At the r²SCAN level, CoNa4O8Tl3 [R-3m] shows a first-neighbor distance r(Co–O) of 2.00 Å, a first-neighbor distance r(Tl–O) of 2.27 Å and a first-neighbor distance r(Na–O) of 2.37 Å.
According to r²SCAN, Co2Fe13 [C2/m] has a first-neighbor distance r(Fe–Co) of 2.45 Å and a shortest Fe–Fe bond length of 2.45 Å.
At the r2SCAN+rVV10 level, Cs2NdTmSe4 [P2/m] shows a first-neighbor distance r(Tm–Se) of 2.85 Å, a first-neighbor distance r(Nd–Se) of 2.96 Å and a first-neighbor distance r(Cs–Se) of 3.53 Å.
According to r2SCAN+U+rVV10, I5Rb2V [Cm] has a first-neighbor distance r(V–I) of 2.57 Å and a first-neighbor distance r(Rb–I) of 3.73 Å.
At the r2SCAN+U level, CoNaO6SmW [P21] shows a first-neighbor distance r(W–O) of 1.81 Å, a first-neighbor distance r(Co–O) of 2.07 Å, a first-neighbor distance r(Sm–O) of 2.32 Å and a first-neighbor distance r(Na–O) of 2.33 Å.
According to r²SCAN, Pd2Sn7Sr3 [Cmmm] has a first-neighbor distance r(Pd–Sn) of 2.63 Å and a first-neighbor distance r(Sr–Sn) of 3.35 Å.
According to r²SCAN, Na3O8Sc3Sn [R-3m] has a first-neighbor distance r(Sn–O) of 2.08 Å, a first-neighbor distance r(Sc–O) of 2.12 Å and a first-neighbor distance r(Na–O) of 2.44 Å.
According to r²SCAN, Ir4Si4Sr3 [I-43m] has a first-neighbor distance r(Ir–Si) of 2.34 Å and a first-neighbor distance r(Sr–Si) of 3.09 Å.
According to r2SCAN+rVV10, Ba2BrFO [P3m1] has a first-neighbor distance r(Ba–O) of 2.44 Å, a first-neighbor distance r(Ba–F) of 2.57 Å and a first-neighbor distance r(Ba–Br) of 3.38 Å.
According to r2SCAN+rVV10, C9H11Cl3N2O5 [P-1] has a first-neighbor distance r(H–O) of 0.97 Å, a first-neighbor distance r(H–N) of 1.04 Å, a first-neighbor distance r(C–H) of 1.08 Å, a first-neighbor distance r(O–N) of 1.23 Å, a first-neighbor distance r(C–O) of 1.24 Å and a shortest C–C bond length of 1.38 Å.
At the r²SCAN level, Ca2LaSr [R-3m] shows a first-neighbor distance r(Ca–La) of 3.93 Å and a shortest Sr–Sr bond length of 3.95 Å.
At the r²SCAN level, S8SnV4 [F-43m] shows a first-neighbor distance r(V–S) of 2.32 Å and a first-neighbor distance r(Sn–S) of 2.42 Å.
According to r2SCAN+rVV10, ZrNBr (zirconium nitride bromide) [Pmmn] has a first-neighbor distance r(Zr–N) of 2.14 Å and a first-neighbor distance r(Zr–Br) of 2.76 Å.
At the r²SCAN level, Ca2NbNi3As4 [P-4m2] shows a first-neighbor distance r(Ni–As) of 2.37 Å, a first-neighbor distance r(Nb–As) of 2.56 Å and a first-neighbor distance r(Ca–As) of 3.10 Å.
According to r²SCAN, La2NPRu [P4/nmm] has a first-neighbor distance r(La–N) of 2.33 Å and a first-neighbor distance r(Ru–P) of 2.34 Å.
At the r²SCAN level, Al2Cr [Cmcm] shows a shortest Al–Al bond length of 2.60 Å and a first-neighbor distance r(Cr–Al) of 2.61 Å.